1. Cu1 Mg1 Mn1 Rh1 (space group I-4m2): r2SCAN modulus of elasticity in shear 50.0 GPa, modulus of elasticity in tension 132 GPa, Poisson's ratio 0.32, density 7.24 g/cm^3, bulk modulus 123 GPa, universal elastic anisotropy index 3.5